Calculated properties

* Ba2AuIn4Ga3 (space group P-4m2): DFT (r2SCAN) principal EFG component Vzz at the Ba site -3.32 ×10²¹ V/m², asymmetry parameter η of the Ba EFG tensor 0.53, size of the Ba NMR quadrupolar coupling CQ 18.9 MHz, maximum barium nuclear quadrupole resonance (NQR) frequency 9.90 MHz
* C10H10MnN8O6 (space group P-1): r²SCAN+rVV10 principal EFG component Vzz at the Mn site 4.03 ×10²¹ V/m², asymmetry parameter η of the Mn EFG tensor 0.13, size of the Mn NMR quadrupolar coupling CQ 32.1 MHz, maximum manganese nuclear quadrupole resonance (NQR) frequency 9.61 MHz
* Ti5WRu6 (space group Immm): DFT (r2SCAN) principal EFG component Vzz at the W site 1.80 ×10²¹ V/m², asymmetry parameter η of the W EFG tensor 0.91
* Sc2Ni3IrGe4 (space group P-4m2): DFT (r2SCAN) principal EFG component Vzz at the Sc site 1.29 ×10²¹ V/m², asymmetry parameter η of the Sc EFG tensor 0.01, size of the Sc NMR quadrupolar coupling CQ 6.88 MHz, maximum scandium nuclear quadrupole resonance (NQR) frequency 1.48 MHz
* VCr2MnO6 (space group P1, #1): r²SCAN+U principal EFG component Vzz at the Mn site 3.35 ×10²¹ V/m², asymmetry parameter η of the Mn EFG tensor 0.19, size of the Mn NMR quadrupolar coupling CQ 26.7 MHz, maximum manganese nuclear quadrupole resonance (NQR) frequency 7.96 MHz, principal EFG component Vzz at the V site 7.16 ×10²¹ V/m², asymmetry parameter η of the V EFG tensor 0.08
* Ba3GeSe5 (space group Pnma, #62): r²SCAN+rVV10 principal EFG component Vzz at the Ge site 0.80 ×10²¹ V/m², asymmetry parameter η of the Ge EFG tensor 0.29, size of the Ge NMR quadrupolar coupling CQ 3.77 MHz, maximum germanium nuclear quadrupole resonance (NQR) frequency 0.624 MHz
* ZnAg5Sc6 (space group Immm, #71): DFT (r2SCAN) principal EFG component Vzz at the Zn site 0.41 ×10²¹ V/m², asymmetry parameter η of the Zn EFG tensor 0.91, size of the Zn NMR quadrupolar coupling CQ 1.20 MHz, maximum zinc nuclear quadrupole resonance (NQR) frequency 0.323 MHz
* GaCu3La2 (space group Imm2, #44): DFT (r2SCAN) principal EFG component Vzz at the Ga site 8.64 ×10²¹ V/m², asymmetry parameter η of the Ga EFG tensor 0.45, size of the Ga NMR quadrupolar coupling CQ 35.7 MHz, maximum gallium nuclear quadrupole resonance (NQR) frequency 18.5 MHz
* BaNaBO3 (space group C2/m, #12): DFT (r2SCAN) principal EFG component Vzz at the Ba site 14.7 ×10²¹ V/m², asymmetry parameter η of the Ba EFG tensor 0.15, size of the Ba NMR quadrupolar coupling CQ 84.2 MHz, maximum barium nuclear quadrupole resonance (NQR) frequency 42.2 MHz, principal EFG component Vzz at the B site 2.63 ×10²¹ V/m², asymmetry parameter η of the B EFG tensor 0.00
* Fe8VHf3 (space group R3m, #160): DFT (r2SCAN) principal EFG component Vzz at the V site -0.09 ×10²¹ V/m², asymmetry parameter η of the V EFG tensor 0.00, size of the V NMR quadrupolar coupling CQ 0.114 MHz, maximum vanadium nuclear quadrupole resonance (NQR) frequency 0.024 MHz
* double perovskite InBa2SbO6: DFT (r2SCAN) principal EFG component Vzz at the Ba site 0.00 ×10²¹ V/m², principal EFG component Vzz at the In site 0.00 ×10²¹ V/m², principal EFG component Vzz at the Sb site 0.00 ×10²¹ V/m², principal EFG component Vzz at the O site 10.9 ×10²¹ V/m², asymmetry parameter η of the O EFG tensor 0.00, size of the O NMR quadrupolar coupling CQ 6.75 MHz
* Ga4Pd2La (space group Pnma, #62): DFT (r2SCAN) principal EFG component Vzz at the La site 4.60 ×10²¹ V/m², asymmetry parameter η of the La EFG tensor 0.87, size of the La NMR quadrupolar coupling CQ 22.9 MHz, maximum lanthanum nuclear quadrupole resonance (NQR) frequency 4.52 MHz
* Zr6TaRh5 (space group Immm): DFT (r2SCAN) principal EFG component Vzz at the Ta site 1.12 ×10²¹ V/m², asymmetry parameter η of the Ta EFG tensor 0.60, size of the Ta NMR quadrupolar coupling CQ 86.1 MHz, maximum tantalum nuclear quadrupole resonance (NQR) frequency 17.8 MHz
* GaCaGe (space group Pnma, #62): DFT (r2SCAN) principal EFG component Vzz at the Ca site -0.48 ×10²¹ V/m², asymmetry parameter η of the Ca EFG tensor 0.96, size of the Ca NMR quadrupolar coupling CQ 0.472 MHz, maximum calcium nuclear quadrupole resonance (NQR) frequency 0.091 MHz, principal EFG component Vzz at the Ga site 3.81 ×10²¹ V/m², asymmetry parameter η of the Ga EFG tensor 0.80
* AuBaS6 (space group P-1, #2): r²SCAN+rVV10 principal EFG component Vzz at the Ba site 7.20 ×10²¹ V/m², asymmetry parameter η of the Ba EFG tensor 0.37, size of the Ba NMR quadrupolar coupling CQ 41.1 MHz, maximum barium nuclear quadrupole resonance (NQR) frequency 21.0 MHz
* Al2TaTi3C2 (space group P3m1, #156): DFT (r2SCAN) principal EFG component Vzz at the Ta site 9.50 ×10²¹ V/m², asymmetry parameter η of the Ta EFG tensor 0.00, size of the Ta NMR quadrupolar coupling CQ 728 MHz, maximum tantalum nuclear quadrupole resonance (NQR) frequency 156 MHz